Relaxed structures from a DFT study of the aqueous cleavage of the Si-Cl bond of Si(SiH3)3-Cl (a cluster model of silicon after a halogen's etch) by water; no further explicit waters

They can include metastable forms and fragments. Learned potentials proposed many of the starting structures.

The reactants' complex (1 Cl, 11 H, 1 O and 4 Si atoms, singlet), relaxed in B3LYP-D4 in a continuum of water:
17
pbc="F F F"
Si 1.343 -1.877 0.142
Si -0.6 -0.561 0.156
Si -1.283 0.239 -1.942
Si -0.773 0.978 1.922
Cl -2.117 -2.044 0.567
O 1.299 1.632 -0.213
H 1.525 -2.478 1.489
H 1.165 -2.976 -0.844
H 2.559 -1.102 -0.211
H -0.254 1.096 -2.584
H -1.564 -0.922 -2.827
H -2.534 1.026 -1.779
H 0.542 1.186 2.577
H -1.725 0.45 2.936
H -1.289 2.28 1.429
H 1.603 1.577 -1.132
H 2.102 1.495 0.313

The products' complex (1 Cl, 11 H, 1 O and 4 Si atoms, singlet), relaxed in B3LYP-D4 in a continuum of water:
17
pbc="F F F"
Si -2.201 0.805 -0.708
Si -0.069 0.174 0.062
Si 0.007 0.245 2.413
Si 0.476 -1.977 -0.709
Cl 3.431 0.358 -2.189
O 1.112 1.208 -0.589
H -2.272 0.722 -2.191
H -3.219 -0.107 -0.123
H -2.512 2.2 -0.294
H 1.346 -0.171 2.907
H -1.02 -0.68 2.961
H -0.275 1.62 2.904
H 1.81 -2.401 -0.212
H -0.554 -2.914 -0.19
H 0.472 -2.026 -2.194
H 2.384 0.787 -1.458
H 1.083 2.158 -0.389
